Computed values

We ran r²SCAN on the germanium-hydrogen pair (Ge_Al–H_i) in alpha-aluminum(III) oxide [R-3c] (net charge 0 e) (remark: such values missed their lab check, which had only other elements) and found that its initial-state ΔEB(Al 2p) w.r.t. perfect crystal (avg. of 3 atoms at r = 2.9 Å from defect center, lower-valued of 2 site types at this r) is -0.03 eV, its initial-state chemical shift of the aluminum 2p binding energy, referenced to the perfect lattice, for the atom with the higher value of 2 distinct kinds lying 2.9 Å from the centre of the defect is 0.12 eV and its initial-state ΔBE(Al 2p) vs. defect-free crystal (single atom at r = 3.5 Å from defect center) is 0.14 eV.